Simulation summary

[HSE06 hybrid DFT] SiC2N4 (space group Pn-3m, No. 224), silicon-site boron (BSi) (remark: further charges may be stable; The perfect crystal gains by a distortion that a defect or a carrier set off in another calculation, so it is probably unstable at 0 K, and these numbers are for the undistorted form): ZPL of the conduction-band-to-defect transition (initial charge state 0) = 4.82 eV, lattice relaxation energy for electron capture by the 0 charge state = 0.55 eV, mean phonon energy ħω for electron capture at q = 0 = 160 meV, Huang–Rhys factor (lower bound) for electron capture in the 0 charge state = 3.5, classical barrier for nonradiative electron capture in the 0 charge state = 8.19 eV, luminescence band maximum for radiative capture of an electron by the defect with charge 0 = 4.26 eV